Calculated properties

InGaZnO4 (amorphous, low density, 4.75 g/cm³), Ga atom (bonded to 4 O at 1.81 to 1.88 Å), pristine structure from quench run 5 by r²SCAN (remark: such values missed their lab check; a learned potential made the glass) -> quadrupole coupling C_Q of ⁷¹Ga 16.9 MHz, field-gradient asymmetry η 0.82